Calculated properties

[DFT-PBE] SrCoAl4 (space group Cmcm, No. 63): unit-cell edge length a = 4.088 Å, lattice parameter b = 16.41 Å, c-axis length = 6.780 Å